Simulation summary

We ran HSE on orthorhombic Rh5Ge3 (100) (Pbam, #55) (10.8 Å thick layer) and found that its density of states within about 0.2 eV of the Fermi level is 0.430 states/eV per atom.

When Hf3ZrSe4H8 (R3m) is calculated with TASK (remark: doubtful), the mean electron effective mass is 0.47 electron masses.

When a chlorine dopant on a sulfur site (Cl(S)) (site 4 of 6) in monoclinic Zn3HgCd2S6 (Pm, #6) (8.33% Cl doping) is calculated with HSE, the calculated widest gap near the Fermi level is 1.719 eV and the calculated gap between filled and empty levels is 0.000 eV.

When the (100) surface of ZrNi2Al5 (I4/mmm) (4.0 Å film) is calculated with SG4, the work function is 4.26 eV.

We ran EV93 on the (100) surface of Ni4GeSi (Pmn21) (7.5 Å film) and found that its calculated band gap is 0.00 eV.

When tetragonal AlZn (110) (P4/mmm, #123) (11.9 Å thick layer) is calculated with HSE, the density of states within about 0.2 eV of the Fermi level is 0.323 states/eV per atom.

When the neutral gold vacancy (V(Au)) in cubic Al7Au (Fm-3m, #225) (Au-rich limit, 64-atom supercell) is calculated with GGA-PBEsol (remark: doubtful), the formation energy is 1.57 eV.

When tetragonal Al2AgTi (I-4m2, #119) is calculated with HSE12, the density of states within about 0.2 eV of the Fermi level is 0.562 states/eV per atom and the mean Fermi velocity is 5.602 10⁵ m/s.

We ran SG4 on Pd8Al (I4/mmm) (remark: doubtful: it includes the strain energy of another functional's geometry) and found that its formation energy is -0.30 eV per atom.

When monoclinic Al8AuAgNi2Sr4 (Cm, #8) is calculated with MS1, the calculated band gap is 0.00 eV.

We ran AM05 on an arsenic dopant on a cobalt site (As(Co)) in trigonal AlCo2Si2 (P-3m1, #164) (1 of 12 replaced) and found that its density of states within about 0.4 eV of the Fermi level is 0.293 states/eV per atom.

We ran r²SCAN on a (010)-oriented film of TaHf5C6 (thickness ≈ 15 Å, indexed as {110} in the underlying cubic cell) and found that its calculated band gap is 0.00 eV.

When CdMgZnS3 (Pm) is calculated with r²SCAN (remark: doubtful: it includes the strain energy of another functional's geometry), the formation energy is -1.14 eV per atom.

We ran r²SCAN on triclinic WCuO4 (100) (13.9 Å thick layer) (remark: not the ground state) and found that its mean distance to the nearest neighbour is 1.813 Å, its distance between the film's outermost nuclei is 14.20 Å and its shortest distance between two atoms is 1.720 Å.

When the (001) surface of rock-salt ThN (Fm-3m) (15.4 Å film) is calculated with HISS (remark: doubtful: it includes the strain energy of another functional's geometry), the surface energy is 1.30 J/m².

When hexagonal GaHf4GeC2 (P-6m2, #187) is calculated with GGA-PBEsol, the formation energy is -0.86 eV per atom.

We ran HSE on the (001) surface of Sc5Co2 (C2/c) (9.5 Å film) and found that its calculated band gap is 0.00 eV.

We ran LDA on neutral aluminum on the gallium site (Al(Ga)) in trigonal Al5GaN6 (P3m1, #156) (48-atom supercell, elemental reference states) (remark: doubtful: it includes the strain energy of another functional's geometry) and found that its formation energy is -1.88 eV.

We ran r2SCAN+rVV10 on a mercury dopant on a thallium site (Hg(Tl)) (12-fold site) in monoclinic Tl3AgTe2 (P2_1/c, #14) (1 of 12 replaced) and found that its substitution energy is 0.96 eV.

When the (100) surface of RuRhNi2 (I-4m2) (5.4 Å film) is calculated with HSE, the work function is 4.91 eV.

When Cu2PS4 (I-42m) is calculated with MS0, the density of states within about 0.4 eV of the Fermi level is 0.702 states/eV per atom.

When the neutral oxygen vacancy (V(O)) in cubic Cu3Ba4O6Se (Im-3m, #229) (supercell of 28 atoms) is calculated with r²SCAN, the mean outward shift of the defect site's first shell of neighbours is 0.003 Å and the largest shift of a host atom is 0.203 Å.

When the neutral strontium vacancy (V(Sr)) in tetragonal Sn4Ni3PdSr2 (P-4m2, #115) (supercell of 30 atoms) is calculated with r2SCAN+rVV10, the density of states within about 0.4 eV of the Fermi level is 0.597 states/eV per atom.

When an antimony dopant on a sulfur site (Sb(S)) (site 3 of 5) in monoclinic Zn2Pb3S5 (Cm, #8) (1 of 15 replaced) is calculated with GGA-PBEsol, the lattice constant a is 6.874 Å, the lattice constant b is 3.968 Å, the lattice constant c is 17.82 Å, the mean distance from the doped site to its 3 nearest neighbours is 2.946 Å and the change in volume per atom is 1.519 %.

When cubic ZnCu3 (Pm-3m, #221) is calculated with HSE (remark: doubtful: it includes the strain energy of another functional's geometry), the formation energy is -0.07 eV per atom. As measured, ZnCu3 (phase not stated) has a formation enthalpy of -0.0781 eV/atom (298 K).

We ran HSE on hexagonal TiLaGe3 (P6_3/mmc, #194) and found that its density of states within about 0.4 eV of the Fermi level is 0.225 states/eV per atom.

We ran SOGGA on triclinic V2O3F3 (P1, #1) and found that its calculated widest gap near the Fermi level is 1.363 eV and its calculated gap between filled and empty levels is 0.362 eV.

When rhombohedral Hf2Mg3 (R-3m, #166) is calculated with GGA-PBEsol, the formation energy is 0.03 eV per atom.

When monoclinic Ag2RhSr4 (110) (C2/m, #12) (13.2 Å thick layer) is calculated with GGA-PBEsol, the work function is 2.64 eV.

When an antimony dopant on an iridium site (Sb(Ir)) in L10 IrNb (1 of 16 replaced) is calculated with GGA-PBEsol, the density of states within about 0.4 eV of the Fermi level is 0.743 states/eV per atom.

We ran r²SCAN on orthorhombic Ga6Co4TiSc (Amm2, #38) and found that its bulk modulus is 130 GPa.

When a 2D sheet of monoclinic InBr3 (C2/m, #12) (2L) is calculated with PBEsol+D3, the ionization potential is 7.02 eV.